crystal & symmetry & system & method & remark & result \\
\hline
the reaction CH2CC* → CHCC* + H* on Mo(110) & - & - & harmonic transition-state theory on r2SCAN+rVV10//rev-vdW-DF2 & the same calculation in rev-vdW-DF2 missed its lab check on barriers & log10 of the forward rate constant in s⁻¹ (200 °C) 8.6; log10 of the forward rate constant in s⁻¹ (300 °C) 9.3; log10 of the forward rate constant in s⁻¹ (400 °C) 9.8; log10 of the backward rate constant in s⁻¹ (300 °C, per site at unit coverages) 4.0 \\
F-43m InAs containing 6.6×10²⁰ cm⁻³ of Se_As defects (3.7% of As sites) & - & regular array of uncharged dopant atoms, r2SCAN+rVV10-optimized cell of the undoped host, spin-orbit effects omitted & LAK on r2SCAN geometries & not checked against measurements & shift of the valence band edge on doping (aligned at the host's cores) -0.067 eV; spectral weight kept by the valence band edge 97 %; share of the valence band edge on Se 1.3 %; shift of the conduction band edge on doping (aligned at the host's cores) -0.096 eV; spectral weight kept by the conduction band edge 98 %; share of the conduction band edge on Se 1.9 % \\
amorphous In-Zn mixed oxide with a molar In-to-Zn ratio of 1:1 & - & O atom (bonded to 1 In and 2 Zn; 3.94 Å from the defect) at interstitial H (charge -1; as H on metal; nearest metals Zn at 1.7 Å, In at 1.9 Å, Zn at 2.5 Å, Zn at 3.2 Å and In at 3.3 Å) & HSE06 on r2SCAN geometries & such values missed their lab check; a learned potential made the glass; usually not the lowest form at this charge & quadrupole coupling C_Q of ¹⁷O 3.72 MHz \\
α-quartz SiO2 & P3221 & Ga on Si's site next to interstitial H, charge +1, spin 1/2, about C1 symmetry & DD-PBE0 on HSE06 geometries & HSE06, which gave the structure, may spread the hole too far & net spin on all the Ga atoms -0.01 electrons; net spin on all the H atoms 0.00 electrons; net spin on all the O atoms 1.02 electrons; net spin on all the Si atoms -0.01 electrons \\
reaction Y(OH)$_{2}$(g) + e⁻ → Y(OH)(g) + OH⁻(g) & - & - & PBE0-D3(BJ)//ωB97X-D3(BJ) & not checked against measurements & thermochemical threshold energy at 0 K 3.43 eV \\
m-HfO$_{2}$ & - & interstitial Ir atom, total magnetic moment 0 μB for q = +3 and 1 μB for q = +2 & HSE & a lower electronic state was found; such values missed their lab check & emission width at 0 K (electron capture at charge +3) 0.66 eV \\
gaseous La(NH2)2 & - & name: diamidolanthanum & ωB97M-V without VV10//ωB97X-D3(BJ) & not checked against measurements & mean static electronic polarizability 28.2 Å³ \\
the gas-phase silylation Ti(N(CH3)2)3Cp + Si2H6 → Ti(N(CH3)2)2(SiH3)Cp + SiH3N(CH3)2 & - & - & ωB97X-D3(BJ) & - & reaction entropy at 298 K and 1 bar 16.5 J/(mol K); zero-point contribution to the reaction enthalpy 4.4 kJ/mol \\
Pt$_{2}$Li & Fd$\bar{3}$m & r²SCAN geometry & r2SCAN + Boltzmann transport with a constant mean free path & this method missed its lab check & ordinary weak-field Hall coefficient at 295 K (negative if electron-like) 1.70 ×10⁻¹⁰ m³/C \\
non-crystalline In$_{2}$O$_{3}$ & - & In atom (bonded to 6 O; 3.87 Å from the defect) at an O vacancy holding one H (charge -1; as H on metal; the missing O was bonded to 3 In; nearest metals In at 1.8 Å, In at 1.9 Å, In at 2.2 Å, In at 3.5 Å and In at 3.5 Å) & r²SCAN & such values missed their lab check, which had only other elements; a learned potential made the glass; it may ionize in a larger cell; metals trap two of the electrons, and in HSE06 such forms are almost never as stable as charge +1 & quadrupole coupling C_Q of ¹¹⁵In 320 MHz; field-gradient asymmetry η 0.27 \\
non-crystalline InGaZnO$_{4}$ & - & 24 In atoms, defect-free, melt-quenched sample 4 & r2SCAN with semicore states & such values missed their lab check, which had only other elements; a learned potential made the glass & mean size of the quadrupole coupling C_Q of ¹¹⁵In (over all) 204 MHz; mean size of the quadrupole coupling C_Q of ¹¹⁵In (over the 12 bonded to 5 O) 234 MHz; mean size of the quadrupole coupling C_Q of ¹¹⁵In (over the 10 bonded to 6 O) 169 MHz \\
substitutional copper on an ruthenium site in a-Ru$_{50}$Ti$_{50}$ & - & avg. over sites & r²SCAN & a learned potential made the glass & Bader charge of Cu -0.71 e; Bader volume of Cu 15.3 Å³; magnetic moment of Cu 0.0 μB; distance from Cu to its nearest atom 2.53 Å \\
surface reaction AlHBr$_{2}$* → AlHBr* + Br* on the Al-terminated γ-TiAl(110) surface & - & - & rev-vdW-DF2 & this method puts whole depositions too far uphill & reaction energy (each species adsorbed separately) 0.26 eV \\
Ge(OH)$_{3}$-NH$_{2}$ + HF/H$_{3}$O⁺ reaction (aq, Ge–N cleavage, cluster model of oxidized Ge nitride surface) & - & associative mechanism, 3 additional explicit waters, preformed etchant complex at 1 mol/L & LC-ωPBE-D3(BJ)/SMD//B3LYP-D4 & this method missed its lab check & Gibbs energy of the reactant complex relative to the separated reactants (25 °C) -12.4 kJ/mol; Gibbs energy of the intermediate relative to the separated reactants (adduct, 25 °C) -54.9 kJ/mol; Gibbs energy of the second transition state relative to the separated reactants (Ge-N breaks, 25 °C) 3.4 kJ/mol; Gibbs energy of the product complex relative to the separated reactants (25 °C) -65.8 kJ/mol \\
ordered InAs$_{0.25}$P$_{0.75}$ & P$\bar{4}$3m & interstitial H atom, chemically ordered alloy & r2SCAN+rVV10 with HSE06 band edges & a charge may not be stable; a lower state may be missing & highest stable charge 1 e; lowest stable charge -1 e \\
one K atom on free-standing monolayer 1H-MoS2 with a vacancy of one Mo and three of its S neighbours (cut from the upper face) & - & - & HSE06+rVV10 on r2SCAN+rVV10 geometries & the same calculation in r2SCAN+rVV10 missed its lab check & binding energy (at its deepest site, against the free atom, positive if bound) 3.00 eV; energy relative to the free atom (at the transition state for passing through) 0.23 eV; energy relative to an adatom on the pristine sheet (at its deepest site) -1.08 eV; energy relative to an adatom on the pristine sheet (at the transition state for passing through) 2.15 eV \\
Si$_{22}$C$_{22}$O$_{33}$H$_{66}$ supercell representing low-k OSG (SiCOH) with one terminal methyl per Si & - & reaction Si-O + HCl → Si-Cl + H-O of one molecule with one Si-O bond, at one 1.64 Å bond picked for a low transition state, with the attacked Si bonded to O at 1.61, O at 1.64, O at 1.64 and C at 1.84 Å, and the leaving O to 2 Si at an angle of 127° to the bond & transition-state theory on r2SCAN+rVV10 & not checked against measurements; the glass is a bond-switching model; may be several orders of magnitude too high; rough, as the saddle's unstable mode wasn't resolved; no tunnelling or back reaction & log10 of the rate constant in s⁻¹ (once the molecule is beside the bond, 25 °C) -13.2; log10 of the rate per bond in s⁻¹ (in equilibrium with the gas at 1 bar, 25 °C) -13.3 \\
the aqueous cleavage of the Si-N bond of Si(NHSiH3)3-NH2 (a cluster model of silicon nitride) by water (helped by NH3) & - & 3 further explicit waters, etchant at 1 mol/L, associative path & PBE0-D3(BJ)/SMD//B3LYP-D4 & this method missed its lab check; the change with temperature is unreliable; ωB97M-V's Si-N barriers are far below those from measured etch rates & log10 of the Eyring rate per bond in s⁻¹ (80 °C, 1 mol/L of etchant) 1.9 \\
Ru(0001) (clean surface) & - & reaction [C6H17N2Si]* + HfCp(NMe2)3 → NMe2* + [C6H17N2Si]Hf(C5H5)(NMe2)2* (HfCp(NMe2)3 = (cyclopentadienyl)tris(dimethylamido)hafnium) at a full inhibitor layer of bis(dimethylamino)dimethylsilane (bound by SiMe2(NMe2)2 → SiC6H17N2* + ½ H2; 1.9 per nm²), 1.57 nm² supercell, gas pressure 10 Pa & transition-state theory on rev-vdW-DF2//r2SCAN+rVV10 & not checked against measurements; a structure isn't fully relaxed; from a constrained structure, not a true saddle; with estimated vibrations & log10 of the rate constant of the reaction from the adsorbed state in s⁻¹ (250 °C) -23.1 \\
glassy Si$_{3}$N$_{4}$ & - & reaction Si-N + H2S → Si-SH + H-N of one molecule with one Si-N bond, local geometry of one bond selected for a low transition state: length 1.82 Å, Si–N–Si angles involving it 90° and 134°, 4 N nearest neighbours at the attacked Si, 3 Si at the leaving N & r2SCAN on r2SCAN+rVV10 geometries & barely checked against measurements; a learned potential made the glass; other bonds change too; probably about 0.2 eV too low, to judge by coupled cluster on molecules; the highest of 2 saddles & transition-state energy (relative to the free gas and the empty glass) 3.72 eV \\
extra barium atom in fluorosilicate glass (SiOF) with F content of 7% & - & charge q = +2, E$_{F}$ − E$_{VBM}$ = E$_{g}$/2, mean of the per-cell minimum-energy sites & PBEsol on r2SCAN geometries & not checked against measurements; the glass is a bond-switching model & solution energy (against bulk Ba) -2.45 eV; solution energy (against a free Ba atom) -4.57 eV \\
second intermediate in the aqueous cleavage of the Si-O bond of Si(OH)3-OSi(OH)3 (a cluster model of SiO2) by HF with acetic acid & - & 3 further explicit waters, etchant at 1 mol/L, its parts already together, associative path; at this point: adduct & ωB97M-V/SMD//B3LYP-D4 & - & Si-O Wiberg bond order (bond to the leaving group) 0.38; intrinsic atomic orbital charge on the central Si 1.94 e; intrinsic atomic orbital charge on the leaving O -0.85 e; Si-F Wiberg bond order (new bond) 0.54 \\
tetragonal TiBaO$_{3}$ & - & P dopant on an O site, site 1b, first coordination shell 2 × Ti, average site–Ti distance 2.05 Å & r²SCAN & the perfect host is probably unstable at 0 K & distance from the P atom to its nearest neighbour, O (charge +5) 1.54 Å; displacement of the P atom from the lattice site (charge +5) 1.54 Å; distance from the P atom to its nearest neighbour, O (charge +3) 1.63 Å; displacement of the P atom from the lattice site (charge +3) 1.16 Å; distance from the P atom to its nearest neighbour, Ti (charge -1) 2.19 Å; displacement of the P atom from the lattice site (charge -1) 0.07 Å \\
epitaxial Ta film lattice-matched in plane to single-layer MoS$_{2}$ & - & θ = 3 ML & r2SCAN+rVV10 & - & work function 4.55 eV; shortest distance from the first layer to substrate S 2.46 Å; Bader charge per atom of the first layer 0.63 e; magnitude of the top layer's Hirshfeld spin moment per atom 0.56 μB; top layer's d-band centre relative to the Fermi level 1.21 eV \\
C54-TiSi$_{2}$(001)/C54-TiSi$_{2}$(001) interface containing Cl at an areal density of 3.4 × 10¹⁴ atoms/cm² & - & layers listed bottom to top, close-packed rows aligned, a < b < c setting & r2SCAN + Landauer transport & this method missed its lab check on sharp joins of pure metals; an idealized interface & specific resistance 2.04 fΩ m²; mean electron reflection probability 52.4 %; Landauer conductance per area 0.2565 ×10¹⁵ S/m² \\
[Fe(C$_{2}$H$_{6}$O$_{7}$P$_{2}$)(H$_{2}$O)$_{4}$] in water & - & octahedral, quintet, ligand bound by 2 phosphoryl O, protonated at alcohol O and phosphoryl O ×2; ligand, in any protonation state: 1-hydroxyethane-1,1-diphosphonate & B3LYP-D4/C-PCM with no outer waters & - & shortest bond length from Fe to the ligand's phosphoryl O 2.065 Å; longest bond length from Fe to the ligand's phosphoryl O 2.177 Å; shortest bond length from Fe to water 2.157 Å; longest bond length from Fe to water 2.231 Å \\
RuO$_{2}$Br + Br channel of gas-phase RuO$_{2}$Br$_{2}$ dissociation & - & - & ωB97M-V//ωB97X-D3(BJ) & not checked against measurements & bond dissociation energy at 0 K 1.76 eV \\
periodic stack of TiO$_{2}$ and HfO$_{2}$ (001) layers sharing one rutile lattice & - & 1 and 3 cation planes in turn, stress-free, space group Cmmm & r2SCAN+rVV10 & not checked against measurements & mean bond length of Hf 2.077 Å; shortest bond of Hf 2.055 Å; effective coordination number of Hf 6; largest displacement of Hf from its ideal site 0.03 Å; mean bond length of Ti 1.980 Å; shortest bond of Ti 1.978 Å \\
Si(100)-(2×1) with two H per dimer, one on each dimer atom & - & reaction Si-H* + HfI4 → Si-I* + HfHI3, supercell area of 1.18 nm² & HSE06-D3(BJ)//r2SCAN+rVV10 & not checked against measurements & reaction energy (from the separated reactants to the adsorbed products) -0.46 eV; reaction energy (from the separated reactants to the separated products) 0.87 eV; desorption energy of the gaseous product 1.33 eV \\
gas-phase dissociation RuCp(allyl)(CO)⁻ (rearranged) → Ru(allyl)(CO)⁻ + Cp & - & - & ωB97M-V//ωB97X-D3(BJ) & not checked against measurements; a ground state's spin is unsure; the ion is at best metastable & dissociation energy at 0 K 3.35 eV \\
amorphous 1:3:6 indium-gallium-zinc oxide & - & O atom (bonded to 1 In, 1 Ga and 1 Zn; 2.96 Å from the defect) at interstitial H (charge -1; as a hydroxyl; nearest metals Ga at 2.3 Å, Zn at 2.4 Å, Zn at 2.5 Å, Zn at 2.6 Å and Zn at 2.6 Å) & r²SCAN & such values missed their lab check; a learned potential made the glass; metals trap two of the electrons, and in HSE06 such forms are almost never as stable as charge +1; includes a lasting rearrangement of the glass & quadrupole coupling C_Q of ¹⁷O 6.69 MHz; field-gradient asymmetry η 0.27 \\
formation of cyclo[CCH$_{2}$CHCHCHCHCHCH]* and H* from cyclo[CH$_{2}$CHCHCHCHCHCHCH]* on the Si termination of PtSi(011) (lattice constants b < a < c) & - & - & harmonic transition-state theory on optB88-vdW//rev-vdW-DF2 & the same calculation in rev-vdW-DF2 missed its lab check on barriers & log10 of the forward rate constant in s⁻¹ (200 °C) 3.5; log10 of the forward rate constant in s⁻¹ (300 °C) 5.3; log10 of the forward rate constant in s⁻¹ (400 °C) 6.6; log10 of the backward rate constant in s⁻¹ (300 °C, per site at unit coverages) 0.8 \\